First-principles data

Formula & System & Theory & Remark & Result \\
\hline
clean Ru(0001) surface & tetrakis(tert-butoxo)hafnium adsorbed on a full inhibitor layer of acetic acid (bound by AcOH → C2H3O2* + ½ H2; 7.6 per nm²), less one molecule per cell,, 1.57 nm² cell, gas at 10 Pa & transition-state theory on optB88-vdW//r2SCAN+rVV10 & not checked against measurements; with estimated vibrations & base-10 logarithm of the equilibrium fractional coverage of the intact adsorbate at 250 °C, without reactions -8.2 \\
clean, dimerized Si0.5Ge0.5(100) with p(2x2) dimer buckling & C atom (in C4H12NSi; bonded to 3 H and Si; one of 2 alike) of reacted SiMe2(NMe2)2 (split into C4H12NSi (on Ge and Si) and C2H6N (on Si)), coverage 0.82 per nm² & HSE06 ΔSCF on r2SCAN+rVV10 geometries & not checked against measurements; one random arrangement of the alloy; other products may be lower & C 1s core-level shift with respect to C bound to 3 H and Si in gaseous bis(dimethylamino)dimethylsilane 0.12 eV \\
reaction in which Cl2 in water oxidizes the gallium–phosphorus bond of the GaP model cluster Ga(OH)2(H2O)-PH2 & 3 further explicit waters, etchant at 1 mol/L, multistep oxidation & ωB97M-V/C-PCM//B3LYP-D4 & this method missed its lab check; includes the metal's uptake of water; the metal may hold too few waters & free energy of the pre-reaction complex with respect to the isolated reactants at 25 °C -5.7 kJ/mol; Gibbs energy of the first intermediate relative to the separated reactants (with the bond whole and no new group other than water on the metal after the oxidant has split, 25 °C) -205.4 kJ/mol; Gibbs energy of the second intermediate relative to the separated reactants (with the bond whole and no new group other than water on the metal after the oxidant has split, 25 °C) -224.8 kJ/mol; Gibbs energy of the third intermediate relative to the separated reactants (with the bond whole and a new group other than water on the metal after the oxidant has split, 25 °C) -245.6 kJ/mol; free energy of the Ga–P bond-breaking transition state TS4 relative to the isolated reactants at 25 °C -240.5 kJ/mol; ΔG(separated reactants → product complex) at 25 °C -348.5 kJ/mol \\
gas-phase reaction FeBr → Fe + Br & - & PBE0-D3(BJ) & a ground state's spin is unsure & bond dissociation enthalpy (BDE) at 298 K 287.9 kJ/mol; entropy of reaction at 298 K and 1 bar 95 J/(mol K) \\
cod adlayer on Rh(211) & 1.78 nm² cell, cod: 1,5-cyclooctadiene & RPBE//rev-vdW-DF2 & not checked against measurements & mean adsorption energy per adsorbate at 0.6 per nm² (negative values mean binding) -0.94 eV; mean adsorption energy per adsorbate at 1.1 per nm² (negative values mean binding) -0.87 eV; mean adsorption energy per adsorbate at 1.7 per nm² (negative values mean binding) -0.53 eV; mean adsorption energy per adsorbate at 2.2 per nm² (negative values mean binding) -0.28 eV; mean adsorption energy per adsorbate at 2.8 per nm² (negative values mean binding) -0.12 eV \\
an extra Ga atom in phosphosilicate glass with one P to eight Si & charge +3, Fermi level at mid-gap, mean over cells' lowest sites & DD-PBE0 on r2SCAN geometries & not checked against measurements; the glass is a bond-switching model & solution energy relative to a free Ga atom 0.44 eV \\
lone Ag ad-atom directly on TiC(100), with no layer in between & unreacted with the surface & RPBE & the same calculation in r2SCAN+rVV10 missed its lab check & adatom adsorption energy vs. free atom, sign chosen so that positive means bound 1.02 eV \\
Ge–O bond cleavage in GeH2(SiH3)-OH (a cluster model of SiGe) by HF in aqueous solution & 3 further explicit waters, etchant at 1 mol/L, associative path & ωB97M-V/SMD//B3LYP-D4 & this method missed its lab check; no saddle was found, so a constrained structure stands in for it & G(TS2) − G(separated reactants) for the Ge–O bond-breaking step at 25 °C 12.8 kJ/mol \\
low-cristobalite SiO2 (101) facet terminated by single silanols at 4.9/nm² & Hf atom (in C2H5Cl2HfO2; bonded to 2 O and 2 Cl, and to 2 O of the surface) of the adsorbed product of the step O-HfCl3* + glycol → O-HfCl2(OCH2CH2OH)* + HCl (earlier: HfCl4 binds at O-H and loses Cl as HCl), coverage 0.61 per nm² & r2SCAN+rVV10 & the product may have lower forms & shortest Hf–O bond length 1.98 Å; max. Hf-O bond distance 2.32 Å; shortest Hf–Cl bond length 2.36 Å; max. Hf-Cl bond distance 2.45 Å; d_min(Hf_ads–O_surf) 1.94 Å; largest Hf(adsorbate)–O(surface) bond distance 2.35 Å \\
Ir(111) clean surface & reaction BCl3 → BCl2* + Cl* (dissociative adsorption), 1.02 nm² cell & rev-vdW-DF2//r2SCAN+rVV10 & r2SCAN+rVV10 missed its lab check on barriers & activation energy with respect to the adsorbed reactant 0.09 eV; TS energy vs. separated reactants -0.97 eV; E_a,rev 0.33 eV; energetic span of the reaction path (largest rise from any state to a later one) 0.09 eV \\
4H-silicon carbide & pair made of a B substitutional on C and a F substitutional on C, in its lowest form at each charge & DFT-HSE06 & its two charges lie on unlike sites or axes; not checked against measurements & (+2/0) charge transition level above the VBM at -1.5% hydrostatic volume change 1.448 eV; (+2/0) charge transition level above the VBM at +1.5% hydrostatic volume change 1.457 eV; CTL (+2/0) referenced to the valence band edge, -2% in-plane biaxial strain on (001) 1.233 eV; CTL (+2/0) referenced to the valence band edge, +2% in-plane biaxial strain on (001) 1.463 eV; defect level E(+2/0) − E_v in the most stable orientation, uniaxially stressed along [100] to -1% strain 1.289 eV; defect level E(+2/0) − E_v in the most stable orientation, uniaxially stressed along [100] to +1% strain 1.401 eV \\
InGaZnO4 (amorphous, 6.9 surface OH per nm²) & Zn atom (in C2H5Zn; bonded to C, and to 2 O of the surface) of the adsorbed product of the step O-H* + ZnEt2 → O-ZnEt* + C2H6, coverage 0.86 per nm² & HSE06 ΔSCF on r2SCAN+rVV10 geometries & its lab check passed, but had no case like this; one small patch, and a learned potential made the glass; the surface is metastable, as it has a lower form; its calibration, in a metal, may not carry over; the product may have lower forms & E_B(Zn 2p3/2) (adsorbate-free surface E_vac = 0, calibrated to one experimental line) 1026.95 eV \\